Calculated properties

We ran r2SCAN on r2SCAN+rVV10 geometries on a free-standing (011) film of 8 cation layers cut from polar orthorhombic (Pca21) Hf0.5Zr0.5O2 (polar axis c, Hf and Zr in alternate planes, with 4 H2O taken up on each face per 37 Å² cell) (remark: the same calculation in r2SCAN+rVV10 missed its lab check; includes the effect of the field from its faces' net charge; the bare film is only metastable) and found that its binding energy per adsorbed H2O relative to the pristine film (negative for favorable binding) is -1.231 eV. We ran ωB97M-V/SMD//B3LYP-D4 with 12 explicit outer waters on [Zr(OH)2(H2O)6]²⁺ + C2H4O3 = [Zr(C2H3O3)(OH)(H2O)5]²⁺ + 2 H2O (aqueous) (ligand, in any protonation state: glycolate) (remark: not checked against measurements, and ωB97M-V/SMD's mean absolute error on binding constants is 2.5 log units) and found that its base-10 logarithm of the equilibrium constant at 25 °C is 7.0 and its ΔG°_rxn(25 °C) is -40.0 kJ mol⁻¹. When vacancy-mediated Cr diffusion in MoN in Pnma (Mo-site substitution plus Mo vacancy, b < c < a cell convention) is calculated with r²SCAN (remark: not checked against measurements; the perfect host can distort, which makes this less sure; activation energies built on it missed their lab check), the energy barrier for migration parallel to [010] is 2.54 eV, the upper bound on Em for in-plane migration in (100) is 2.65 eV, the upper bound on the barrier to 3D long-range migration, Em is 3.11 eV and the E_saddle,max (solute hops) − E_min (solute–vacancy pair) is 1.91 eV. We ran HISS on Ta replacing Ga in GaP (spin-polarized, total moment 1 μB at charge state +1 and 2 μB at charge state 0) (remark: such values missed their lab check) and found that its photoluminescence linewidth at 0 K for recombination of a conduction-band electron with the defect in charge state +1 is 0.14 eV and its PL band width W(0 K) for hole capture by the 0 state is 0.14 eV. When a neutral Se atom on Ge's site in Cl-terminated Ge(001)-(2×1) (1.28 nm² surface cell) is calculated with r2SCAN+rVV10 (remark: this method missed its lab check; includes a rearrangement of the surface; other bonds change too), the segregation energy from the ninth to the top atomic layer, negative if favourable is -1.22 eV. When Mg on Si's site at the C core of the basal 90° Shockley partial in SiC in P63mc (4H polytype, Burgers vector 1/3⟨1-100⟩, line along ⟨11-20⟩, glide plane (0001), core structure: glide set, with the single-period reconstruction, one defect per 12.3 Å of line) is calculated with dielectric-dependent r2SCAN hybrid on r2SCAN geometries (remark: the same calculation in r2SCAN missed its lab check in Si), the dislocation binding energy with the Fermi level at the middle of the band gap, positive if attractive, defect charge -2 in the bulk and -1 at the dislocation core is 1.01 eV. When the aqueous reaction of water with the SiO2 model cluster Si(OH)F2-OSiH3 that breaks the Si–O bond (4 additional explicit water molecules, pure water, associative mechanism) is calculated with ωB97M-V/C-PCM//B3LYP-D4 (remark: this method missed its lab check), the relative free energy ΔG of the adduct INT3 at 25 °C with the separated reactants as reference is 46.3 kJ mol⁻¹ and the ΔG of the product complex vs. separated reactants (25 °C) is 24.1 kJ mol⁻¹. We ran r2SCAN+rVV10 on the reaction Al-N + H2S → Al-SH + H-N of one molecule with one Al-N bond in amorphous AlN (at one 1.84 Å bond picked for a low transition state, with the attacked Al bonded to 4 N, and the leaving N to 4 Al at angles of 87°, 119° and 125° to the bond) (remark: a learned potential made the glass; other bonds change too) and found that its ΔZPE of the pre-reaction complex (vs. free molecule + bare glass) is 0.15 eV. We ran PBEsol on r2SCAN+rVV10 geometries on the Re/o-ZrO2/Re stack in short circuit ((111)-oriented Pca2_1 film, (0001)-oriented metal) (6 cation layers thick, hcp Re strained to match the film, abrupt interfaces, single domain, polarization relative to cubic fluorite) (remark: the same calculation in r2SCAN+rVV10 missed its lab check; includes any change in the interface's bonding) and found that its Φn(P away from electrode) − Φn(P toward electrode) is 0.18 eV. We ran HSE06-D3(BJ)//r2SCAN+rVV10 on the reaction In(CH3)3(g) → In(CH3)2* + CH3* (dissociative adsorption; In(CH3)2 goes to the Sb atom and CH3 to the Ga atom) at two bonded surface atoms (bare Ga and bare Sb) on clean GaSb (110) (1.58 nm² surface cell) (remark: not checked against measurements) and found that its adsorption energy of the reactant before it reacts (negative values mean binding) is -0.88 eV and its reaction energy relative to the separated reactants is -1.95 eV. We ran binary-encounter-Bethe (BEB) theory on Hartree-Fock orbitals with an ωB97M-V threshold on gaseous InCl2(OSiMe3) (name: dichloro(trimethylsiloxo)indium) (remark: this method missed its lab check) and found that its peak electron-impact total ionization cross section (TICS) is 22.2 Å². When InAs (F-43m) with Sb on 1.56% of the As sites (2.8×10²⁰ cm⁻³) (periodic array of neutral dopants, at the undoped r2SCAN+rVV10 lattice, no spin-orbit coupling) is calculated with LAK on r2SCAN geometries (remark: not checked against measurements), the CB group velocity divided by that of the pristine host, corrected for supercell folding and taken at the level one electron per impurity atom would reach is 1, the spectral weight of the unfolded conduction band at the level corresponding to one electron per dopant is 99 %, the site-projected CB weight on Sb (at the filling level for 1 electron/dopant) is 0.5 % and the conduction-band character from the original atom on the dopant site before substitution, at the one-electron-per-dopant Fermi level is 0.6 %. When Bi on Al's site in α-Al2O3 in R-3c (charge +1, spin 1/2, about C3 symmetry, nucleus: O with 4 Al at 1.83 to 2.00 Å, 4.2 Å from the atom with the most spin, mean of 3 alike) is calculated with PBEsol on HSE06 geometries, the isotropic ¹⁷O hyperfine constant A_iso is -5.71 MHz, the axial component of the ¹⁷O hyperfine tensor, (A∥ − A_iso)/2 is -2.41 MHz and the atomic spin population (Voronoi partitioning) is 0.014 electrons. We ran r2SCAN on r2SCAN+rVV10 geometries on the reaction Zn-O + H2 → Zn-H + H-O of one molecule with one Zn-O bond in ZnSnO3 (amorphous) (one typical site with d(Zn–O) = 1.99 Å, CN(attacked Zn) = 4 O, CN(leaving O) = 4 Zn, ∠Zn–O–Zn = 90°, 109° and 113° to this bond) (remark: barely checked against measurements; a learned potential made the glass; other bonds change too; probably about 0.2 eV too low, to judge by coupled cluster on molecules; the search is unsure in glasses with a metal; reducing the cations instead may be far more favourable; a higher saddle may lie on the way) and found that its transition-state energy relative to the gas-phase molecule and pristine glass is 1.83 eV. We ran HSE06 ΔSCF on a Si atom (bonded to 1 O at 1.64 Å, 2 C at 1.90 to 1.98 Å and 1 Si at 2.40 Å; 1.9 Å from the defect's centre; 0.6 Å into the 4H-SiC from the interface at the Si face (0001) of 4H-SiC) at a C vacancy (charge -2; 1.3 Å into the 4H-SiC from the interface at the Si face (0001) of 4H-SiC) in a stack of SiO2 on polar 4H-SiC surfaces (remark: atoms' shifts narrowly missed their lab check; one small model of the interface; the frozen core made Si's shifts 12% too large in test molecules) and found that its Si 2p core-level shift relative to the same atom in the defect-free structure is -1.99 eV. We ran PBEsol on an ordered alloy with Cd on 1 of 16 Mo sites in Mo in Im-3m (neutral Mo15Cd cell of symmetry Pm-3m, in tension along [100], other stresses relaxed) (remark: not checked against measurements; earlier instabilities weren't tested) and found that its theoretical tensile strength, taken at the first true-stress peak is 22.1 GPa, its nominal tensile strain at the stress maximum is 11.2 % and its solute-induced relative change in the host's ideal strength in tension is -26.7 %. When the gas-phase silylation reaction Sn(N(CH3)2)4 + Si2H6 → Sn(N(CH3)2)3(SiH3) + SiH3N(CH3)2 is calculated with ωB97X-D3(BJ), the new Sn–Si bond length in the first product is 2.54 angstrom, the first-product Mayer bond order for the newly created Sn–Si bond is 0.92, the Sn Hirshfeld charge (first product) is 0.52 e, the r(Si–N) for the bond formed in the second product is 1.72 angstrom, the Mayer bond order (MBO) of the newly formed Si–N bond in the second product is 1.11 and the Hirshfeld (stockholder) charge on the second product's Si atom is 0.34 e. We ran rev-vdW-DF2 on the ligand-dissociation step Rh(cyclo[CCHCHCHCH])(CO)2* ⟶ Rh(CO)2* + cyclo[CCHCHCHCH]* at the Rh(100) surface (remark: this method missed its lab check; an adsorbate's ring lies on the surface, and has nearly left its metal) and found that its barrier height from the adsorbed reactant to the transition state is 0.66 eV. We ran a mean-field microkinetic model on r2SCAN+rVV10//rev-vdW-DF2 (worse than guessing on published processes) on two-step thermal ALD of Ru on Ru(10-11), with a Ru(C2H5)Cp(CO)2 dose followed by an O3 dose (doses: 10 Pa for 2 s then 100 Pa for 10 s, with 5 s purges) (remark: this model missed its lab check; the model has no sink for the precursor's carbon, so any that stays limits growth; no sign that the precursor is stable; saturation is unsure, as dense layers rebuild the surface) and found that its ALD window upper limit (scan range 50–400 °C) is 400 °C. We ran HSE06 on N_O near the a-Al2O3/a-InGaZn4O7 interface (site with 1 Al, 2 Ga and 1 Zn neighbors in amorphous InGaZn4O7, 1.0 Å away from interface 1) (remark: one site in one model; the glass itself may hold the carrier; a nearby site is lower; a lower state of another sort isn't counted; includes a wider rearrangement of the stack; not converged with the cell's size; an unsure charge correction; this method missed its lab check) and found that its ε(+5/+2) − E_VBM, a-InGaZn4O7 is 0.96 eV, its thermodynamic transition level (+5/+2), energy below the conduction band minimum of amorphous InGaZn4O7 is 1.51 eV, its ε(+5/+2) − E_VBM, a-Al2O3 is 0.79 eV and its thermodynamic transition level (+5/+2), energy below the conduction band minimum of amorphous Al2O3 is 4.65 eV. We ran HSE06 on interstitial Co in ferroelectric LiTaO3 in R3c (remark: a lower state may be missing; this method missed its lab check on levels) and found that its PL band width W(300 K) for hole capture by the +1 state is 0.70 eV. We ran HSE06 on interstitial O near the interface of HfO2/SiO2 on Si(001) (0.9 Å into the amorphous HfO2 from interface 2, the first interface of SiO2 with HfO2, bonded to 1 Hf + 1 O + 1 Si at charge 0, bonded to 1 Hf + 2 Si at charge -2) (remark: one site in one model; the defect moves or rebonds away from this site; its depth differs with its charge) and found that its total spin magnetic moment (q = -1) is 1 μB, its distance from the O atom to its nearest bonded neighbor, Si, in the -1 charge state is 1.579 angstrom, its Q(O) from IAO analysis, charge state -1 is -0.80 e and its largest atomic Hirshfeld spin population, on O, charge state -1 is 0.73 μB. We ran optB88-vdW on rev-vdW-DF2 geometries on an ordered monolayer of the amine C8H19N (R-NH2 → RNH2*, R = octyl) on bare CoSi2(111), ending in a Si-Co-Si trilayer (molecular coverage 3.28 nm⁻², 2 per periodic cell) (remark: this kind of calculation missed its lab check; such changes were mostly too negative; noisy by about 0.05 eV) and found that its WF shift vs. uncoated substrate is -2.77 eV. We ran r²SCAN on interstitial H near the interface of HfO2/SiO2 on Si0.75Ge0.25(001) strained to Si (1.3 Å into the amorphous SiO2 from interface 1, the upper (001) face of Si0.75Ge0.25 against SiO2, bonded to 1 Si at charge +1, bonded to 1 Si at charge -1) (remark: one site in one model; its rebonding leaves an atom further out short of a bond; not converged with the cell's size; the same calculation in HSE06 missed its lab check) and found that its U_eff = E(q+1) + E(q−1) − 2E(q) at q = 0 is -0.34 eV. We ran PBEsol on the band of the Ga-O stretch of OH bonded to Ga (mixed with the Sn-O stretch of O bonded to Ga, In and Sn; Ga-O stretch of O bonded to Ga, In and Sn; 2 modes per cell) at the reacting site after the step O-SnMe3* + H2O → O-SnMe2(OH)* + CH4 (earlier: SnMe4 binds at O-H and loses Me as CH4) on amorphous InGaZnO4 with a surface OH density of 6.9 nm⁻² (cell area 1.2 nm²) (remark: not checked against measurements; one small patch, and a learned potential made the glass; another conformer than in r2SCAN+rVV10; the product may have lower forms) and found that its IR intensity per cell with the field normal to the surface is 83 km/mol. When an O atom (bonded to 2 O, and to Zr of the surface) of intact adsorbed O3 on pristine monoclinic ZrO2(-111) (surface concentration Γ = 0.75 nm⁻²) is calculated with r2SCAN ΔSCF on r2SCAN+rVV10 geometries (remark: not checked against measurements; less sure, as electrons probably drifted into a level that the hole pulls down), the ΔBE(O 1s) relative to the O atom bonded to 2 O atoms in O3(g) is -7.21 eV and the ΔBE_fs(O 1s) relative to O bonded to 2 O in gas-phase O3 is -3.27 eV. When O2 on H-terminated Ge(111), all top-layer Ge dangling bonds capped by H (coverage 0.80 per nm², reacted: O2H (with H from the surface, on Ge)) is calculated with rev-vdW-DF2//r2SCAN+rVV10 (remark: not checked against measurements; other products may be lower), the energy change on reactive adsorption of the gas-phase molecule (negative if exothermic) is -1.66 eV. When an additional silver atom in the amorphous TiO2 matrix (q = +1, mean over supercells) is calculated with DD-PBE0 on r2SCAN geometries (remark: not checked against measurements; a learned potential made the glass; a lower path may be missing), the migration energy barrier to a distance of 10 Å, referenced to the lowest site is 1.72 eV. When an In atom (bonded to 5 O; 3.47 Å from the defect) at interstitial H (charge +1; as a hydroxyl; nearest metals Zn at 2.3 Å, Ga at 2.5 Å, Ga at 2.6 Å, Zn at 2.7 Å and Ga at 3.1 Å) in In-Ga-Zn oxide (amorphous, 1:3:6 metal atomic ratio) is calculated with r²SCAN (remark: not checked against measurements; a learned potential made the glass; without the cell's charged background, about 0.2 eV higher per unit of positive charge; with the core hole its sign may differ), the In 1s binding energy shift without final-state effects, relative to the In average in the defect-free film is 0.54 eV and the initial-state In 1s core-level shift (CLS) from the same atom's binding energy in the pristine structure is 0.09 eV. We ran r2SCAN on rescaled RPBE geometries on P trapped at a vacancy in Co in P63/mmc (ferromagnetic state, P–Co coordination number 12, including the cost of creating the vacancy, P from gaseous P2) (remark: not checked against measurements; this functional tends to overestimate metals' moments) and found that its solution energy without ZPE correction is -1.46 eV and its energy of solution E_sol corrected for zero-point vibrations using RPBE frequencies is -1.45 eV. We ran r2SCAN+rVV10 on a shorted capacitor of tetragonal (P4mm) PbTiO3 (001) on SrO-ended SrRuO3(001) and under Ir(001) (17 cation planes thick, ending in TiO2, cubic perovskite SrRuO3 and fcc Ir strained to fit the film, abrupt single-domain model, polarized away from the top interface, at the interface that the polarization points toward) (remark: not checked against measurements) and found that its surface density of contacts between the film's Ti and the electrode's O is 6.6 per nm², its d_min(Ti_film–O_electrode) is 1.80 angstrom, its mean contact distance d(Ti_film–O_electrode) is 1.80 angstrom, its surface density of contacts between the film's O and the electrode's Sr is 26.6 per nm², its d_min(O_film–Sr_electrode) is 2.99 angstrom and its mean contact distance d(O_film–Sr_electrode) is 2.99 angstrom. When a Zn atom (bonded to 4 O; 3.94 Å from the defect) at an O vacancy (charge 0; the missing O was bonded to 1 In, 1 Ga and 2 Zn; nearest metals Zn at 1.6 Å, Zn at 1.6 Å, In at 2.0 Å, Ga at 2.3 Å and Zn at 3.3 Å) in In-Ga-Zn oxide (amorphous, 2:1:3 metal atomic ratio) is calculated with r²SCAN (remark: such values missed their lab check; a learned potential made the glass), the nuclear quadrupole coupling constant C_Q of ⁶⁷Zn is 21.9 MHz and the asymmetry parameter η of the electric field gradient tensor is 0.32.